DFT results

Task: estimate the DFT-LDA result for tungsten digermanide (space group No. 69).
Answer: electronic density of states near the Fermi level (within about 0.4 eV) 0.281 states/eV per atom

Q: What does HSE give for substitutional Sc on the Ti site in titanium niobium tungsten carbide (TiNb4WC4) (space group No. 2) (substituted fraction x = 1/4)?
A: The electronic density of states near the Fermi level (within about 0.4 eV) is 0.288 states/eV per atom.

Task: estimate the SG4 result for substitutional Cd on the Mg site in Ca2MgZn3 intermetallic (space group No. 194) (substituted fraction x = 1/6).
Answer: electronic density of states near the Fermi level (within about 0.4 eV) 0.534 states/eV per atom

Task: estimate the GGA-PBEsol result for a neutral vacant Se site in In4Sb3Se (space group No. 121) (calculated in a cell of 32 atoms).
Answer: electronic density of states near the Fermi level (within about 0.4 eV) 0.170 states/eV per atom